Ga8P7As in P3m1; r²SCAN; unit-cell edge length a: 3.861 Å; c lattice constant: 25.47 Å; crystallographic density D_x: 4.290 g/cc; nearest-neighbor distance averaged over all atoms: 2.367 Å